the elementary step cyclo[C(CC)CCH(O)CHCHCH]* + O* -> cyclo[C(CC)CCH(O)CCHCH]* + OH* on the Mo(111) surface was studied in rev-vdW-DF2 (remark: not checked against measurements), where its ΔE_rxn (species adsorbed separately) equals 0.99 eV.

the reaction Ru(cymene)(chd)* + O* → Ru(cyclo[C(C(CH3)2)CHCHC(CH3)CHCH])(chd)* + OH* on Ru(0001) (chd: 1,3-cyclohexadiene, cymene: p-cymene) was studied in r2SCAN+rVV10//rev-vdW-DF2 (remark: this method puts whole depositions too far uphill; a bond is so stretched that an adsorbate may be little more than its pieces), where its ΔE_rxn (species adsorbed separately) equals -1.66 eV.